Computed values

Calculations on 2H-stacked WSe<sub>2</sub> (P63/mmc) in which rhenium substitutes for 4.17% of the tungsten atoms (impurity density 6.7×10²⁰ cm⁻³) (bulk layered crystal, periodic array of neutral dopants, at the undoped r2SCAN+rVV10 lattice, site symmetry mm2, no spin-orbit coupling) with TASK on r²SCAN+rVV10 geometries (remark: not checked against measurements; another form is close in energy, and other methods may prefer it) yield a shift on doping of the fourth-lowest level into which the conduction band edge splits (minority spin) of 0.118 eV and a spectral weight of the fourth-lowest level into which the conduction band edge splits (minority spin) of 19 %. Calculations on the second transition state of H<sub>3</sub>PO<sub>4</sub>-aided water attack on the silicon nitride model cluster Si(NH<sub>2</sub>)(OH)<sub>2</sub>-NH<sub>2</sub> in aqueous solution (Si–N cleavage pathway) (3 further explicit waters, etchant at 1 mol/L, associative path; at this point: H transfer) with B3LYP-D4/C-PCM yield a distance between the central Si and the leaving N of 2.007 angstrom and a modulus of the imaginary frequency ω<sub>i</sub> of 558 1/cm. Calculations on a peroxide defect (q = +2) formed by hole self-trapping in amorphous In-Ga oxide with In:Ga = 1:1 (on atoms within a few angstroms of one oxygen site at the valence band top, originally bonded to gallium at 1.88 Å and indium at 2.06 and 2.08 Å) with DD-PBE0 (remark: a learned potential made the glass; not checked against measurements, and a related check on crystals missed; a single hole may be bound too weakly; one site in one model) yield an effective electron correlation energy (U) of -0.10 eV. Calculations on O vacancy in the vicinity of the a-InGa<sub>3</sub>Zn<sub>2</sub>O<sub>8</sub>/a-Al<sub>2</sub>O<sub>3</sub> interface (1.1 Å into the amorphous InGa3Zn2O8 from interface 1, total charge 0, reaction: the O vacancy + H2 → 2 H on its cations) with r²SCAN (remark: one path at one site in one model; only H's modes are counted; not checked against measurements) yield a ΔE<sub>ZPE</sub>‡ (forward, H) of -0.118 eV, a ΔE<sub>ZPE</sub>‡ (forward, D) of -0.083 eV, a ΔZPE‡_rev (H) of -0.126 eV, a change in reverse barrier height due to zero-point energy, D case of -0.089 eV, a zero-point energy of the products minus that of the reactants, with hydrogen of 0.008 eV and a difference in zero-point energy between products and reactants, with deuterium of 0.006 eV. With r²SCAN+rVV10, we obtain for an adatom of O on free-standing monolayer GaS (remark: the same atoms are lower as another defect; such values missed their lab check) an ε(0/−1) − E<sub>v</sub> of 3.04 eV, an E<sub>c</sub> − ε(0/−1) of -0.23 eV, a CTL (0/-1) w.r.t. vacuum of -3.46 eV, an ε(−1/−2) − E<sub>v</sub> of 3.45 eV, an E<sub>c</sub> − ε(−1/−2) of -0.64 eV and a CTL (-1/-2) w.r.t. vacuum of -3.05 eV. Calculations on MoO2Cl2 adsorbed on a full inhibitor layer of butanethiol (bound by BuSH + OH* → C4H9S* + H2O; 3.1 per nm²), less one molecule per cell, on amorphous Ta2O5 with 4.7 OH per nm² (1.27 nm² cell) with r²SCAN+rVV10 (remark: one patch of a glass that a learned potential made; the slab has a lower form) yield a minimum interatomic distance between O of the adsorbed molecule and H of the substrate surface of 1.60 angstrom, a minimum interatomic distance between Mo of the adsorbed molecule and O of the substrate surface of 2.22 angstrom, a precursor Mo height above the top non-hydrogen atom of the undisturbed layer of -3.8 angstrom and a Bader net charge of the adsorbate of -0.14 e. With r²SCAN, we obtain for magnesium on a nickel site at an antiphase domain boundary lying on (112) in nickel monoaluminide (NiAl) (Pm-3m, No. 221) (displacement vector 1/2[11-1]) a Bader charge of Mg at the site nearest the fault plane of 1.57 e, a nearest-neighbour distance of Mg at the site closest to the fault plane of 2.485 angstrom, a Bader charge of Mg far from the fault of 1.56 e, a d<sub>NN</sub>(Mg) far from the fault of 2.592 angstrom and a relaxation volume far from the fault of 9.0 Å^3. With rev-vdW-DF2, we obtain for O/Al<sub>3</sub>Sc(111) adlayer system with atomic O on the mixed Al/Sc termination (supercell area of 1.16 nm²) a WF at 0.9 per nm² of 4.43 eV, a mean net charge per adsorbate from Bader analysis, coverage 0.9 per nm² of -1.65 e and a WF at 13.8 per nm² of 5.31 eV. With B2GP-PLYP-D3(BJ)//ωB97X-D3(BJ), we obtain for gaseous Rh(NMe2)⁻ (doublet, anion of: (dimethylamido)rhodium) an electronic energy difference E(quartet) − E(doublet) of 0.05 eV. Calculations on HCOOH on unpassivated AlN(10-10) (associative (non-dissociative) adsorption at 1.08 nm⁻²) with r²SCAN+rVV10 (remark: at best metastable, as a reacted form is lower in r2SCAN+rVV10) yield an E<sub>def</sub>,surf of 0.64 eV, a ΔE<sub>def</sub> of the adsorbate of 2.50 eV, an interaction term of the adsorption energy, with adsorbate and surface in their deformed geometries of -5.62 eV, an E<sub>c</sub>^nl contribution to E<sub>ads</sub> of -0.23 eV, a change in zero-point energy upon adsorption of 0.09 eV and a highest harmonic ν̃ of the adsorbate of 3485 1/cm. Calculations on HfCl4 adsorbed on a full inhibitor layer of acetylacetone (enol) (bound by Hacac → C5H7O2* + ½ H2; 2.5 per nm²), less one molecule per cell, on bare (0001) face of ruthenium (A = 1.57 nm², P = 10 Pa) with transition-state theory on rev-vdW-DF2//r²SCAN+rVV10 (remark: not checked against measurements; with estimated vibrations) yield a lg θ<sub>eq</sub> for molecular adsorption at 250 °C, with no reactions considered of -1.7. Calculations on an O atom (bonded to 1 Hf at 1.94 Å and 1 Zr at 2.11 Å with an angle of 152°; 4.1 Å into the orthorhombic Hf0.5Zr0.5O2 from the electrode's outer plane that the polarization points away from) in a stack of W(001)/o-Hf<sub>0.5</sub>Zr<sub>0.5</sub>O<sub>2</sub>/W(001) capacitor with LAK ΔSCF on r²SCAN geometries (remark: atoms' shifts narrowly missed their lab check; one small model of the interface; the shift's zero is unsure by a few tenths of an eV) yield an O 1s core-level shift relative to the mean binding energy in orthorhombic Hf<sub>0.5</sub>Zr<sub>0.5</sub>O<sub>2</sub> 3 to 5.5 Å from the metal of -1.25 eV. Calculations on a Si vacancy (Va<sub>Si</sub>) in c-elemental silicon (charge -1, spin 1/2, about C2v symmetry, nucleus: Si with 4 Si at 2.35 to 2.36 Å, 3.99 Å from the atom with the most spin, mean of 4 alike) with HSE06 (remark: not the lowest state that a search found; the ground state is unsure; the isotropic part lacks core polarization) yield a Fermi-contact hyperfine coupling a for silicon-29 of -11.8 MHz and a ²⁹Si anisotropic hyperfine parameter b (with A∥ = a + 2b) of -2.16 MHz. With r²SCAN+rVV10, we obtain for Mo6/Cu(111) (non-reacted adsorption configuration) (remark: this method missed its lab check; a larger cell may hold a lower, longer shape; rests on an intact structure that is metastable against reacting with the surface) an energy of the heaped or upright form less the flat-lying form of 0.24 eV. Calculations on a two-atom system of uncharged Ne and Hg in free space (zero of energy at infinitely separated atoms, lowest electronic state obtained) with scalar-relativistic LDA (remark: not checked against measurements) yield an interatomic potential energy U(r) at r = 0.25 Å of 7679.2 eV, an interatomic potential energy U(r) at r = 0.3 Å of 4926.5 eV, an interatomic potential energy U(r) at r = 0.35 Å of 3316.5 eV, an interatomic potential energy U(r) at r = 0.4 Å of 2323.0 eV, an interatomic potential energy U(r) at r = 0.45 Å of 1669.7 eV and an interatomic potential energy U(r) at r = 0.5 Å of 1219.7 eV. Calculations on wurtzite AlN with Si on 6.25% of the cation sites and compensating vacancies on 2.08% of the cation sites ((0001) film at 0% biaxial strain, one quasi-random Al44Si3N48 cell) with r²SCAN (remark: the same calculation in r2SCAN+rVV10 missed its lab check) yield an in-plane optical dielectric constant (perpendicular to c) of 4.19 and an ε<sub>∞</sub>,∥ of 4.37. Calculations on the etch step CH3F(g) → CH3 (on 1 O) + F (on 1 Sn) (CH3F breaking its C-F bond) on clean rutile-type SnO<sub>2</sub>(110) (cell area 1.29 nm²) with rev-vdW-DF2//r²SCAN+rVV10 (remark: not checked against measurements; sensitive to the slab's thickness) yield a binding energy of the reactant to the surface (negative if bound) of -0.73 eV and an E(product) − E(separated reactants) of -1.95 eV. With B2GP-PLYP-D3(BJ)//ωB97X-D3(BJ), we obtain for the gas-phase dissociative ionization e⁻ + RhMe3 → RhMe2⁺ + CH3 + 2 e⁻ (remark: not checked against measurements; a ground state's spin is unsure) a thermochemical threshold at 0 K of 10.51 eV. Calculations on the transition state of the gas-phase protolysis CoCp2 + HCOOH → Co(HCOO)Cp + CpH (quartet path) with ωB97X-D3(BJ) yield a modulus of the imaginary frequency ω‡ of 1091 1/cm, a Hirshfeld partial charge summed over the first reactant's atoms of 0.14 e and a fragment spin population of reactant 1 of 2.94. Calculations on L12 ZrRh<sub>3</sub> (r2SCAN-relaxed structure) with LAK + Boltzmann transport with a constant mean free path (remark: not checked against measurements) yield a [ρ(B) − ρ(0)]/ρ(0) (orbital, B ⊥ J, mean of three axes, Bλ = 100 T nm) of 0.36 %, a [ρ(B) − ρ(0)]/ρ(0) (orbital, B ⊥ J, mean of three axes, Bλ = 1000 T nm) of 18 %, an orbital magnetoresistance with field parallel to current (average of three axes, B times mean free path = 100 T nm) of 0.17 % and an orbital magnetoresistance with field parallel to current (average of three axes, B times mean free path = 1000 T nm) of 3.9 %. Calculations on one impact of a neutral 15 eV Ar atom on rearranged form of amorphous SiO2 with F (incident along the normal, aimed at a point 0.1 Å from the middle of the widest gap between the top atoms, on a line that passes 1.84 Å from F 0.5 Å below the top and 1.56 Å from O 1.2 Å below the top, slab at 0 K) with r²SCAN molecular dynamics (remark: the total energy wasn't well conserved; one trajectory, not a mean; a learned potential made the glass) yield a highest recoil energy among the slab's oxygen atoms of 2.40 eV, a highest recoil energy among the slab's silicon atoms of 1.42 eV and a highest recoil energy among the slab's fluorine atoms of 1.06 eV. Calculations on the gas-phase dissociation TaF4(OtBu) → TaF3(OtBu) + F with PBE0-D3(BJ)//ωB97X-D3(BJ) (remark: not checked against measurements) yield a BDE at 0 K of 5.95 eV. With r²SCAN+rVV10, we obtain for an m-Hf<sub>0.5</sub>Zr<sub>0.5</sub>O<sub>2</sub> (-111) slab in vacuum (P21/c, 5 cation layers) (alternating planes of hafnium and zirconium, uptake of 6 H<sub>2</sub>O per 44 Å² cell on each face) (remark: not checked against measurements; some molecules are loosely bound and turn easily; sensitive to the arrangement of H) an average net cation charge from Bader analysis in cation layer 1, counted from the termination with the higher vacuum level of 2.67 e, an average net cation charge from Bader analysis in cation layer 2, counted from the termination with the higher vacuum level of 2.66 e, an average net cation charge from Bader analysis in cation layer 3, counted from the termination with the higher vacuum level of 2.67 e, an average net cation charge from Bader analysis in cation layer 4, counted from the termination with the higher vacuum level of 2.66 e and an average net cation charge from Bader analysis in cation layer 5, counted from the termination with the higher vacuum level of 2.67 e. Calculations on interstitial H (charge -1; 4.0 Å into the amorphous SiO2 from the interface at the N face (000-1) of GaN; nearest its centre are H at 0.0 Å, Ga at 1.5 Å and O at 2.6 Å) in a stack of SiO<sub>2</sub> on polar GaN surfaces with PBEsol on HSE06 geometries (remark: atoms' shifts narrowly missed their lab check; one small model of the interface; atoms move off their sites) yield a change in Si 2p binding energy on introducing the defect (initial-state model, single atom, higher in value of 2 kinds of site 3.5 Å from the defect centre) of -0.17 eV, a defect-induced O 1s core-level binding energy shift (initial-state approximation, single atom at 3.6 Å from the defect centre, lower-valued of 2 groups there) of -0.28 eV, a change in O 1s binding energy on introducing the defect (initial-state model, single atom, higher in value of 2 kinds of site 3.6 Å from the defect centre) of -0.13 eV and a defect-induced initial-state ΔE<sub>B</sub>(Si 2p) for one atom at a distance of 3.6 Å from the defect center of -0.19 eV.